Q: What does DD-PBE0 on HSE06 geometries give for Sr on Hf's site next to interstitial Cu in monoclinic HfO2 (P21/c) (charge +2, spin 1/2, about C1 symmetry, nucleus: Cu with 4 O at 1.81 to 1.83 Å and 2 Hf at 2.58 to 2.59 Å, part of the defect, 3.7 Å from the atom with the most spin)?
A: The N↑ − N↓ in the atom's Voronoi cell is 0.000 electrons.

Task: estimate the PBEsol on HSE06 geometries result for the complex formed by a hydrogen interstitial and a phosphorus-for-silicon substitution (Hᵢ–P_Si) in 3C-carborundum (3C polytype, charge +1, spin 1/2, about C3v symmetry, nucleus: Si with 4 C at 1.86 to 1.92 Å, 2.66 Å from the atom with the most spin, mean of 3 alike) (remark: this charge is never the stable one).
Answer: N↑ − N↓ in the atom's Voronoi cell 0.031 electrons